Compound, Symmetry, System, Theory, Density of states within about 0.4 eV of the Fermi level [states/eV per atom]
La₃Ni₂N₃P₂, I4/mmm, -, r2SCAN+rVV10, 0.304
D019 WIr₃, P6₃/mmc, "point defect Ru_W, 1 in 6", r²SCAN, 0.672
Ta₄AlSi, P4/mcc, -, HSE06, 0.441
W₂RuAl₅, P4/mmm, "point defect Sn_Al (next to 8 Al and 4 W), 1 in 20", r2SCAN+SOC, 0.547
Pd₁₄ZnAs, Amm2, "point defect Zn_Pd[0] (site 1 of 7), 32-atom cell", OFR2, 1.042
Zr₂Co₂Al, Immm, "point defect Bᵢ[0], 30-atom cell", BEEF-vdW, 0.857
Hf₃VC₂As₂, P3m1, "point defect Hᵢ[0], 32-atom cell", HSE06, 0.302
Nb2WSi6, C222, "neutral Nb-on-W antisite, 36-atom cell", HSE06, 0.233